{"formula": "yttrium scandate (YScO3)", "sg": "P3m1", "case": "at 4.5 GPa", "xc": "r²SCAN", "computed smallest direct gap [eV]": 4.623}